Q: What does r2SCAN+rVV10 give for a Ti atom (bonded to 4 Br, and to 4 Rh of the surface) of intact adsorbed TiBr4 on adsorbate-free Rh (111) facet (at a coverage of 1.01/nm²) (remark: partly dissociated, with a bond stretched by over 18%)?
A: The shortest Ti–Br bond length is 2.53 Å, the d_max(Ti–Br) is 2.86 Å, the minimum Ti–Rh bond distance to the substrate is 2.18 Å, the maximum Ti–Rh bond distance to the substrate is 3.05 Å and the height z (z = 0 at the top heavy atom of the adsorbate-free surface) is 1.9 Å.